Computed values

With GGA-PBE, we obtain for hexagonal ordered Sn0.5Si0.5C [P6_3mc] an a of 3.346 Å, a lattice parameter c of 11.02 Å, a ρ of 5.312 g/cc and an average nearest-neighbor distance of 1.961 Å.

With HSE, we obtain for rhombohedral AlGaSc2S6 [R3] a calculated smallest direct gap of 2.649 eV.

Calculations on orthorhombic VNa5O4 [Pmmn] with PBE+U yield a volume of 15.0 Å3/atom.

Calculations on monoclinic Mo2W2S7Se [Pm] with MS2 yield a hole effective mass mh* harmonically averaged over directions of 0.765 m₀.